HSE06 on r²SCAN geometries run on amorphous InGaZnO4 (a-InGaZnO4), In atom (bonded to 5 O; 3.19 Å from the defect) at interstitial H (charge -1; as H on metal; nearest metals Zn at 1.7 Å, In at 1.8 Å, Ga at 2.9 Å, Zn at 3.0 Å and In at 3.2 Å) (remark: such values missed their lab check, which had only other elements; a learned potential made the glass; usually not the lowest form at this charge; includes a lasting rearrangement of the glass) finished: C_Q(¹¹⁵In) = -241 MHz
r2SCAN meta-GGA run on amorphous 1:3:2 indium-gallium-zinc oxide, In atom (bonded to 5 O; to 6 O without the defect; 2.44 Å from the defect) at an O vacancy holding one H (charge -1; as H on metal; the missing O was bonded to 1 In, 1 Ga and 1 Zn; nearest metals Zn at 1.5 Å, Ga at 1.6 Å, In at 2.4 Å, Ga at 3.1 Å and Zn at 3.3 Å) (remark: such values missed their lab check, which had only other elements; a learned potential made the glass; the structure isn't a minimum in HSE06; metals trap two of the electrons, and in HSE06 such forms are almost never as stable as charge +1) finished: C_Q(¹¹⁵In) = -203 MHz, EFG asymmetry parameter η = 0.50
HSE06 on r²SCAN geometries run on amorphous In-Zn oxide (In:Zn = 2:1), In atom (bonded to 6 O at 2.09 to 2.33 Å), defect-free, quenched sample 2 (remark: such values missed their lab check, which had only other elements; a learned potential made the glass) finished: C_Q(¹¹⁵In) = -133 MHz
LAK on r²SCAN geometries run on amorphous indium-zinc oxide (5:1 In:Zn), In atom (with a share of the trapped electrons; neighbours O at 2.12, 2.15, 2.22 and 2.23 Å; nearest metal In at 3.11 Å; 2.85 Å from the defect) at interstitial H (charge -1; as a hydroxyl; nearest metals In at 2.6 Å, In at 2.7 Å, In at 2.8 Å, In at 2.9 Å and In at 2.9 Å) (remark: such values missed their lab check, which had only other elements; a learned potential made the glass; it may ionize in a larger cell; metals trap two of the electrons, and in HSE06 such forms are almost never as stable as charge +1; includes a lasting rearrangement of the glass) finished: C_Q(¹¹⁵In) = 199 MHz, EFG asymmetry parameter η = 0.66